First-principles data

According to optB88-vdW//rev-vdW-DF2, the surface reaction SiH<sub>3</sub>CH<sub>3</sub>_ads → CH<sub>3</sub>_ads + SiH<sub>3</sub>_ads on tetragonal MoSi<sub>2</sub>(112), Si termination (remark: the same calculation in rev-vdW-DF2 missed its lab check; the surface itself rearranges) has an activation barrier from the adsorbed reactant of 1.35 eV and an energy of the transition state relative to the gas-phase reactant of 0.97 eV.
At the optB88-vdW//rev-vdW-DF2 level, the reaction Ru(dmbd)(CO)3* → Ru(CH3C(CH)C(CH2)CH3)(CO)3* + H* on Ru(0001) precovered with 7.5 O per nm² (1.59 nm² cell, dmbd: 2,3-dimethylbutadiene) (remark: the same calculation in rev-vdW-DF2 missed its lab check on clean surfaces' barriers; an adsorbed state may be short-lived) shows an activation barrier from the adsorbed reactant of 1.06 eV.
At the RPBE//rev-vdW-DF2 level, CH<sub>3</sub>O* → CH<sub>3</sub>* + O* on Mo(321) shows an activation barrier from the adsorbed reactant of 1.37 eV.
According to r²SCAN+rVV10//rev-vdW-DF2, cyclo[CCCHCHCH]* → CCHCHCHC* on the Al/Co-terminated (110) surface of CoAl (remark: the same calculation in rev-vdW-DF2 missed its lab check; the slab's lower magnetic state isn't used) has an activation barrier from the adsorbed reactant of 0.56 eV.
At the RPBE//rev-vdW-DF2 level, CH<sub>3</sub>C(CH)(CH<sub>3</sub>)NH<sub>2</sub>* → CH<sub>3</sub>C(C)(CH<sub>3</sub>)NH<sub>2</sub>* + H* on Rh(111) shows an activation barrier from the adsorbed reactant of 0.41 eV.
At the optB88-vdW//rev-vdW-DF2 level, the reaction CH3CC* → CH3C* + C* on Al-terminated γ-TiAl(110) (remark: the same calculation in rev-vdW-DF2 missed its lab check) shows an activation barrier from the adsorbed reactant of 1.16 eV.
At the r²SCAN+rVV10//rev-vdW-DF2 level, the reaction MoO(OH)Cl2* → MoOCl2* + OH* on Mo/N-terminated β-Mo2N(001) (remark: the same calculation in rev-vdW-DF2 missed its lab check; may include the slab's own magnetism) shows an activation barrier from the adsorbed reactant of 1.05 eV.
According to r²SCAN+rVV10//rev-vdW-DF2, SiHF* → SiH* + F* on W(110) (remark: the same calculation in rev-vdW-DF2 missed its lab check) has an activation barrier from the adsorbed reactant of 0.93 eV.
At the optB88-vdW//rev-vdW-DF2 level, NHN* → N<sub>2</sub>* + H* on Ir(211) (remark: the same calculation in rev-vdW-DF2 missed its lab check) shows an activation barrier from the adsorbed reactant of 0.89 eV.
At the rev-vdW-DF2 level, the reaction CH2NCH2CH2N* → CHNCH2CH2N* + H* on Al/Ni-terminated NiAl(110) (remark: this method missed its lab check) shows an activation barrier from the adsorbed reactant of 0.82 eV.
At the RPBE//rev-vdW-DF2 level, the decomposition of adsorbed SiCl<sub>3</sub>OCH(CH<sub>2</sub>N(CH<sub>3</sub>)<sub>2</sub>)(CH<sub>3</sub>) to adsorbed dmap and SiCl<sub>3</sub> on Ni-terminated δ-phase Ni<sub>2</sub>Si(100) (lattice parameters b < a < c) (dmap: 1-dimethylamino-2-propoxide) (remark: it probably has a faster way to split; DFT didn't follow the whole path) shows an activation barrier from the adsorbed reactant of 1.22 eV and an energy of the transition state relative to the gas-phase reactant of 1.24 eV.
At the optB88-vdW//rev-vdW-DF2 level, the surface reaction SiF<sub>2</sub>_ad → SiF_ad + F_ad on Si-precovered, Si-terminated C54-TiSi<sub>2</sub>(111) (17.6 Si_ad nm⁻²) (cell cross-section 1.36 nm^2) (remark: the same calculation in rev-vdW-DF2 missed its lab check on clean surfaces' barriers; the surface itself rearranges; the layer rearranges into a lower form than its reference; the layer has a lower arrangement that the search missed; the barrier may be far too high, as the path may not begin at the reactant's lowest pose; the search may have missed a lower arrangement of the layer) shows an activation barrier from the adsorbed reactant of 1.51 eV and a reverse activation barrier from the separately adsorbed products of 1.31 eV.